First-principles data

Formula, Case, Theory, Remark, Result
gaseous Si(OH)3, name: trihydroxosilicon, binary-encounter-Bethe (BEB) theory on Hartree-Fock orbitals with an ωB97M-V threshold, not checked against measurements, peak total electron-impact ionization cross section 7.79 Å²; electron energy at the peak of the ionization cross section 90 eV
α-gallium(III) nitride, "substitutional Mn impurity at the Ga site (MnGa), charge +2, spin 1, about C3v symmetry, nucleus: Ga with 4 N at 1.94 to 1.96 Å, 5.53 Å from the atom with the most spin, mean of 3 alike", PBEsol on HSE06 geometries, the isotropic part lacks core polarization, isotropic ⁶⁹Ga hyperfine coupling a 2.39 MHz; axial ⁶⁹Ga hyperfine coupling b (A∥ = a + 2b) 0.19 MHz
the aqueous cleavage of the Si-O bond of SiF3-OB(OH)3⁻ (a cluster model of borosilicate glass) by HF2⁻, "3 further explicit waters, etchant at 1 mol/L, associative path", ωB97M-V/C-PCM//B3LYP-D4, this method missed its lab check; the change with temperature is unreliable; continuum solvation is poor at so high a charge, "log10 of the Eyring rate per bond in s⁻¹ (80 °C, 1 mol/L of etchant) 5.7"
hydroxylated (101) face of α-cristobalite SiO2 with 4.9 OH nm⁻² present as single silanols, "band of the antisymmetric C-H stretch of CH3 bonded to O (2 modes per cell) at the reacting site after the step O-H* + Hf(MeCp)2Me(OMe) → O-Hf(MeCp)2(OMe)* + CH4, supercell cross-section 1.6 nm²", r2SCAN+rVV10, the product may have lower forms, mean length of the stretching bonds 1.095 Å; Cartesian force constant between the bond's two atoms (along the bond) 29.0 eV/Å²